Simulation summary

compound & space group & case & method & remark & ¹¹⁵In isotropic hyperfine constant [MHz] & ¹¹⁵In dipolar hyperfine coupling T (A∥ = A$_{iso}$ + 2T) [MHz] \\
\hline
bixbyite In2O3 & Ia-3 & Cu on In's site, charge -1, spin 1/2, on the In site with 6 O at a mean 2.19 Å, about C2 symmetry, nucleus: In with 6 O at 2.13 to 2.23 Å, 3.72 Å from the atom with the most spin, mean of 2 alike & PBEsol on HSE06 geometries & the isotropic part lacks core polarization & -21.9 & 1.70 \\
InGaZnO4 & P2/m & Hf on In's site next to a vacancy of In, Ga and Zn ordered in rows, charge -1, spin 1/2, on the In site with 6 O at a mean 2.19 Å and the In site with 6 O at a mean 2.19 Å, about C1 symmetry, nucleus: In with 6 O at 2.14 to 2.22 Å, 5.07 Å from the atom with the most spin & HSE06 & the isotropic part lacks core polarization & -5.29 & 0.25 \\